DFT results

formula, space group, theory, volume scaling exponent of the magnetic moment, B [GPa]
GaPt₉V₂, P4/mmm, DFT-r2SCAN, 1.45, 248
Sr2GaIrO6, C2/m, DFT-r2SCAN, 0.24, 181
VPdAu, I4mm, DFT-r2SCAN, 1.37, 154
CaFeRuSi2, I-4m2, DFT-r2SCAN, 0.73, 121
Ba₁₇Ca₁₂, I4̄3m, DFT-r2SCAN, 0.08, 10.7
CoMnS₄, P2₁/c, DFT-r2SCAN, 3.24, 105
Bi₂CoSc₆, P6̄2m, DFT-r2SCAN, 0.73, 71.9
ordered VSe₁.₅S₀.₅, Pm, r2SCAN+rVV10, 0.38, 36.5